DFT (r2SCAN) gives Ti2PtAl (F-43m) a net spin moment μS from a spin-orbit calculation of 3.00 μB per formula unit.
DFT (r2SCAN) gives Al3FeY3Si2 (P-62m) a magnetic moment per atom of 0.00 Bohr magnetons per atom.
DFT (r2SCAN) predicts that CuRhSc3 (Cmcm) has an avg. Bader charge (Sc) of 1.28 e, an avg. Bader charge (Rh) of -2.37 e and an avg. Bader charge (Cu) of -1.48 e.
r²SCAN+rVV10 predicts that Sr2ScAs2 (Ibam) has a largest magnetic moment from the spin density integrated over an atomic sphere of 0.47 μB.